Crystal & Symmetry & System & Functional & Remark & Substitutional energy [eV] \\
\hline
Ga₂AlAs₃ & R3 & zinc substituting for aluminum (site 2 of 2), 1 in 4 & r2SCAN+D3(BJ)-ATM & - & 1.20 \\
CaRhGe3 & I4mm & Cd substituting for Ca, 1 in 5 & HSE06 hybrid DFT & - & 2.80 \\
AgCu8Se6 & R-3 & Te substituting for Se, 1 in 12 & DFT (PBEsol) & doubtful: the cells may differ in a second way, such as a distortion that only some of them made, so their differences needn't come from the stated change & 0.17 \\
2H-TaSe₂ & - & arsenic substituting for tantalum, 1 in 8 & rVV10 & - & 3.09 \\
CuAl2-type AgIn₂ & - & iridium substituting for indium, 1 in 16 & HSE06 hybrid DFT & - & 0.55 \\
AgGa2AsSe2 & I-4m2 & Sn substituting for Ga, 1 in 10 & MACE-MPA-0 (machine-learned potential) & - & 0.63 \\
SiGe & P-4m2 & Bi substituting for Ge (next to 4 Si), 1 in 32 & HSE06 hybrid DFT & doubtful: it includes the strain energy of another functional's geometry & 1.71 \\
Ta₂RhAl₃ & P6₃/mmc & niobium substituting for tantalum, 1 in 12 & r2SCAN meta-GGA & - & -0.15 \\
Hf₅Ge₃ & P6₃/mcm & lanthanum substituting for hafnium (8-fold site), 1 in 20 & r2SCAN+D3(BJ)-ATM+SOC & doubtful & 2.26 \\
InSb₂O₄Br & P4/mmm & selenium substituting for bromine, 1 in 4 & MACE-MPA-0 (machine-learned potential) & - & 1.68 \\
linzhiite (FeSi₂) & - & tantalum substituting for iron, 1 in 8 & MACE-MPA-0 (machine-learned potential) & - & 1.88 \\
Ti3VC3 & Cmcm & Hf substituting for Ti (site 2 of 2), 1 in 12 & HSE06 hybrid DFT & - & 0.20 \\
NaAu3TiTe4 & P-43m & Se substituting for Te, 1 in 16 & PET-OMat-S (machine-learned potential) & - & -0.27 \\
HfCrCo & Amm2 & Mn substituting for Co (next to 2 Co, 4 Cr and 6 Hf), 1 in 12 & r2SCAN meta-GGA & - & 0.35 \\
In₆AlP₅Sb₂ & P1 & arsenic substituting for antimony (site 1 of 2), 1 in 4 & DFT (PBEsol) & - & -0.43 \\
AgInHfS₄ & Imma & lead substituting for indium, 1 in 4 & PET-OMAD-S (machine-learned potential) & - & 0.91 \\